First-principles data

[detailed balance with unit sticking on r²SCAN+rVV10//rev-vdW-DF2] Al(N(CH3)2)2(MeCp) adsorbed on Al-terminated D023-ZrAl3(110) (remark: the same calculation in rev-vdW-DF2 missed its lab check on binding energies): log10 of the desorption rate constant in s⁻¹ at 200 °C = -11.9, log10 of the desorption rate constant in s⁻¹ at 300 °C = -6.1, log10 of the desorption rate constant in s⁻¹ at 400 °C = -2.1
[HSE06 on r²SCAN geometries] amorphous In-Ga-Zn oxide (In:Ga:Zn = 1:3:2), O atom (bonded to 1 In and 3 Zn; to 1 In and 2 Zn without the defect; 3.14 Å from the defect) at an O vacancy (charge 0; the missing O was bonded to 2 In and 2 Zn; nearest metals Zn at 1.4 Å, In at 1.8 Å, Zn at 2.3 Å, In at 3.1 Å and Zn at 3.2 Å) (remark: such values missed their lab check; a learned potential made the glass): ¹⁷O quadrupole coupling constant (C_Q) = -3.40 MHz
[TASK] V_Ga near the Al2SiO5/GaN(0001) interface, 6.1 Å into the GaN from interface 1, the Ga face, (0001), of GaN against Al2SiO5, at a site bonded to 4 N (remark: one site in one model; a broken-symmetry spin state; the same calculation in HSE06 missed its lab check): U_eff (q = 0) = 0.84 eV
[transition-state theory on r²SCAN+rVV10] otherwise clean InAs(110) surface, reaction PH2* → PH* + H* (decomposition of an adsorbed fragment; the group's H moves to a surface As atom that is three or more bonds from its site) at two bonded surface atoms (In-PH2 and As-H), 1.57 nm² cell (remark: this method missed its lab check on barriers; the surface rearranged as it relaxed): common logarithm of the reaction rate constant over the barrier (s⁻¹) at T = 400 °C = 1.0, common logarithm of the reaction rate constant over the barrier (s⁻¹) at T = 550 °C = 2.9, common logarithm of the reaction rate constant over the barrier (s⁻¹) at T = 700 °C = 4.2
[HSE06 ΔSCF] amorphous InGaZnO4 with an amorphous SiO2 overlayer (model #2), In atom (bonded to 5 O at 2.04 to 2.44 Å and 1 F at 2.30 Å; bonded to the added F; 1.3 Å into the amorphous InGaZnO4 from the interface) at an O vacancy with added F (charge +1; 0.5 Å into the amorphous SiO2 from the interface) in a stack (remark: atoms' shifts narrowly missed their lab check; one small model of the interface; includes a wider rearrangement of the stack): defect-induced shift in the In 3d binding energy of the same atom = 0.77 eV
[LAK on r²SCAN geometries] amorphous indium-gallium oxide (2:1 In:Ga), In atom (bonded to 6 O; 3.49 Å from the defect) at interstitial H (charge -1; as a hydroxyl; nearest metals Ga at 2.3 Å, In at 2.4 Å, In at 2.5 Å, In at 2.7 Å and In at 2.8 Å) (remark: such values missed their lab check, which had only other elements; a learned potential made the glass; it may ionize in a larger cell; metals trap two of the electrons, and in HSE06 such forms are almost never as stable as charge +1): ¹¹⁵In quadrupolar coupling constant C_Q = -203 MHz
[PBEsol on r²SCAN geometries] tantalum carbide Ta2C (P-3m1), Y at the Ta position (YTa), rich limits set by the pure elements or spontaneous vacancies, ignoring other compounds (remark: not checked against measurements): Y impurity formation energy in the Ta-rich limit, referenced to bulk Y = 2.07 eV, Y impurity formation energy in the C-rich limit, referenced to bulk Y = 1.07 eV
[HSE06 ΔSCF on r²SCAN+rVV10 geometries] bare Ge(100) p(2×2) surface with tilted dimers, Mo atom (in MoO2; bonded to 2 O, and to 2 Ge of the surface) of the adsorbed product of the step MoO2Cl* → MoO2* + Cl* (earlier: MoO2Cl2 dissociates at its bond to Cl), coverage 0.78 per nm² (remark: not checked against measurements; the product may have lower forms; less sure, as electrons probably drifted into a level that the hole pulls down; less sure for a transition metal in a compound): ΔBE(Mo 3d5/2) vs. Mo bonded to 2 O and 2 Cl in MoO2Cl2(g) = -6.36 eV
[HSE06+rVV10 on r²SCAN+rVV10 geometries] single Pb atom on free-standing graphene with a divacancy, 4 rim atoms replaced by N and O in turn (remark: not checked against measurements): penetration barrier through the sheet from the landing site = 2.95 eV
[DFT (r2SCAN)] hexagonal La2O3 (P-3m1), N at the O position paired with Ge at the La position (NO–GeLa), charge 0, at a 4-fold site of O, C1 but nearly Cs symmetry, local vibrational mode: the highest of 2 found about its light atoms, mainly a stretch of Ge-N: kinetic energy distribution (KED) fraction for the N atom in the defect = 0.85, fraction of the mode's kinetic energy on a Ge atom 1.79 Å from the defect's N atom = 0.07, mode kinetic energy fraction on O at 2.82 Å from the defect's N = 0.04, vibration angle of the defect's N atom with respect to the c-axis = 80 degrees
[PBEsol ΔSCF on r²SCAN+rVV10 geometries] bare Mo(110), C atom (bonded to 2 H, N and C; one of 4 alike) of intact adsorbed Zr(NEtMe)4, coverage 0.65 per nm² (remark: its lab check passed, but had no case like this): C 1s BE (vs. EF, one-point calibration to experiment) = 285.55 eV
[RPBE ΔSCF on r²SCAN+rVV10 geometries] bare C54-TiSi2(001), surface Ti atom (bonded to H and 8 Si; level with the adsorbate-free surface's top heavy atom) beside intact adsorbed SiH3(NiPr2), coverage 0.64 per nm² (remark: its lab check passed, but had no case like this; the thin slab distorts; the surface is metastable, as it has a lower form; a bond of the surface opens): EB(Ti 2p3/2) − EB(substrate Ti 2p3/2) = 0.42 eV
[r²SCAN with half a core hole] amorphous In-Ga-Zn oxide (In:Ga:Zn = 2:3:1), O atom (of a hydroxyl; neighbours Zn at 1.97 Å (which has 4 O), In at 2.14 Å (5 O), In at 2.55 Å (6 O); H at 0.974 Å; 0.97 Å from the defect) at interstitial H (charge +1; as a hydroxyl; nearest metals Zn at 2.3 Å, Ga at 2.6 Å, In at 2.6 Å, In at 2.7 Å and Ga at 2.9 Å) (remark: such values missed their lab check; a learned potential made the glass): O K-edge NEXAFS onset shift referenced to the same atom without the defect = 2.40 eV, O K-edge XANES centroid shift (same atom, with defect minus without) = 1.55 eV
[r²SCAN+rVV10] α-cristobalite SiO2(101) with 2.4 OSiMe3 and 2.4 OH per nm², C atom (in a molecule with no bond to the surface; bonded to 3 H and O; C-O 1.39 Å; one of 3 alike) of intact adsorbed Hf(OMe)4, coverage 0.61 per nm² (remark: one of several forms of this termination): minimum bond distance r_min(C–H) = 1.09 Å, distance from C to its farthest bonded H neighbor = 1.10 Å, height along the surface normal, measured from the adsorbate-free slab's topmost heavy atom = 2.4 Å
[r²SCAN ΔSCF on r²SCAN+rVV10 geometries] clean AlN(10-10) surface, Hf atom (bonded to 3 N and H, and to 2 N of the surface) of adsorbed HfCp(NMe2)3 (with a ligand detached from its metal), coverage 0.59 per nm² (remark: not checked against measurements; partly dissociated, with a bond stretched by over 18%; at best metastable, as a reacted form is lower; less sure for a transition metal in a compound): Hf 4f7/2 core-level shift relative to Hf bonded to 3 N and 5 C in gas-phase HfCp(NMe2)3 = 1.05 eV, initial-state part of the Hf 4f7/2 shift (relative to Hf bonded to 3 N and 5 C in gaseous HfCp(NMe2)3) = 2.17 eV, final-state (screening) part of the Hf 4f7/2 shift (relative to Hf bonded to 3 N and 5 C in gaseous HfCp(NMe2)3) = -1.12 eV
[transition-state theory on RPBE with r²SCAN+rVV10's prefactor] single Al adatom on 1.5% biaxially tensile-strained Au(111) (remark: not checked against measurements; the adatom is metastable, as it's lower once it enters or rearranges the surface; the prefactor is assumed, and may be tenfold off; only a scale, as the barrier is under 3 kT): Γex per path for adatom exchange with a surface atom at 25 °C = 1.3e+12 s⁻¹, Γex per path for adatom exchange with a surface atom at 100 °C = 1.7e+12 s⁻¹, Γex per path for adatom exchange with a surface atom at 250 °C = 2.3e+12 s⁻¹, Γex per path for adatom exchange with a surface atom at 400 °C = 2.8e+12 s⁻¹